DFT results

[r2SCAN on r2SCAN+rVV10 geometries] pristine Cu(111), adsorbed product of the step N2H4 → NHNH2* + H* (N2H4 dissociates at a bond to H), adsorbate coverage of 1.14 per nm² (remark: the product may have lower forms): Φ (with adsorbate) = 3.82 eV
[r2SCAN on r2SCAN+rVV10 geometries] pristine Pt(111), reacted dicobalt hexacarbonyl tert-butylacetylene (split into C12H9Co2O6 (on Pt) and H (on Pt)), adsorbate coverage of 0.94 per nm² (remark: other products may be lower): Φ (with adsorbate) = 5.58 eV
[r2SCAN on r2SCAN+rVV10 geometries] H_fcc/Ru(0001) at θ_H = 1, reacted SiH2(NEt2)2 (turned into C8H23N2Si (with H from the slab, on Ru)), adsorbate coverage of 0.63 per nm² (remark: other products may be lower): Φ (with adsorbate) = 3.45 eV
[r2SCAN on r2SCAN+rVV10 geometries] pristine Co(0001), adsorbed product of the step TiCl4 → TiCl3* + Cl*, adsorbate coverage of 1.19 per nm² (remark: the product may have lower forms): Φ (with adsorbate) = 4.92 eV
[r2SCAN on r2SCAN+rVV10 geometries] bare TiN (100) substrate, adsorbed product of the step ZnEt* → Zn* + Et* (earlier: ZnEt2 dissociates at its bond to Et), adsorbate coverage of 0.86 per nm² (remark: the product may have lower forms): Φ (with adsorbate) = 3.30 eV
[r2SCAN on r2SCAN+rVV10 geometries] pristine Ti(0001), reacted SiMe3(NMe2) (split into C5H14NSi (on Ti) and H (on Ti)), adsorbate coverage of 0.84 per nm² (remark: other products may be lower): Φ (with adsorbate) = 3.40 eV